Computed values

compound & system & functional & remark & net areal density of W atoms added per cycle at 200 °C [atoms/nm²] & net areal density of W atoms added per cycle at 300 °C [atoms/nm²] \\
\hline
three-reactant thermal ALD of tungsten on the W(110) facet, with a WCl$_6$ dose, then a NH$_3$ dose, then a H$_2$ dose & doses: 10 Pa for 2 s then 100 Pa for 10 s then 100 Pa for 10 s, with 5 s purges & a mean-field microkinetic model on rev-vdW-DF2 (worse than guessing on published processes) & this model missed its lab check; depends on steps whose barriers are unknown; saturation is unsure, as dense layers rebuild the surface; no growth of W; that may be false, as this functional puts deposition too far uphill & 0.00 & 0.00 \\